Calculated properties

At the HSE06 ΔSCF on r2SCAN geometries level, the Be(Si)–Sc(Si) complex in 4H-silicon carbide (4H polytype, charge -1, on the Si site with 4 C at 1.88 to 1.89 Å, atom: Be with 4 C at 1.77 to 2.08 Å, part of the defect) (remark: such values missed their lab check, which had only other elements; HSE06 may give another structure) shows a core-level Be 1s binding-energy shift (relative to Be on Si's site at charge -2) of 0.81 eV.
At the HSE06 ΔSCF on r2SCAN geometries level, P on N's site next to interstitial Be in wurtzite GaN (P63mc) (charge +2, atom: Be with 3 N at 1.70 Å and 6 Ga at 2.27 to 2.59 Å, part of the defect) (remark: such values missed their lab check, which had only other elements) shows a core-level Be 1s binding-energy shift (relative to Be on Ga's site at charge -1) of 3.08 eV.
At the PBEsol ΔSCF on r2SCAN geometries level, the Be(Ga)–Si(In) complex in CuAu-I ordered GaInAs2 (No. 115) (In and Ga in alternate (001) planes (the real alloy is mostly random), charge 0, atom: Be with 4 As at 2.29 to 2.41 Å, part of the defect) (remark: such values missed their lab check, which had only other elements; one k-point can split like atoms by about 0.3 eV) shows a core-level Be 1s binding-energy shift (relative to Be on Ga's site at charge -1) of 0.31 eV.
At the PBEsol ΔSCF on r2SCAN geometries level, the Be(B)–Si(B) complex in c-boron nitride (charge 0, atom: Be with 4 N at 1.62 to 1.66 Å, part of the defect) (remark: such values missed their lab check, which had only other elements) shows a core-level Be 1s binding-energy shift (relative to Be on B's site at charge -1) of 0.87 eV.